DFT results

a-InGaZnO4 (cooling rate 270 K/ps), O atom (neighbours Ga at 1.82 Å (which has 5 O), Ga at 1.85 Å (4 O), In at 2.30 Å (6 O), In at 2.62 Å (6 O)), defect-free quenched configuration #2, spectral broadening 1 eV, measured ZnO peak used as the energy calibration standard | r2SCAN with a full core hole (remark: such values missed their lab check; a learned potential made the glass) | O K-edge absorption threshold (taken at a cross-section of 0.25 Mb) 532.69 eV | O K-edge absorption centroid position in the 528–548 eV window 538.56 eV | E_peak (O K-edge XAS, peak 1 of 2) 534.5 eV | O K-edge absorption peak energy (2nd of 2 peaks) 536.8 eV
dehydrated amorphous SiO2 with 1.4 free OH groups per nm² and strained, exposed Si atoms, reaction MoOCl4 → MoOCl3* + Cl*, in-plane cell area 1.45 nm², pressure of the gas 10 Pa | transition-state theory on optB88-vdW//r2SCAN+rVV10 (remark: r2SCAN+rVV10 missed its lab check on sticking probabilities; a higher saddle may lie on the way; an upper limit; no saddle was found; one patch of a glass that a learned potential made; the slab has a lower form) | decadic logarithm of the reaction probability per incident molecule at 250 °C 0.0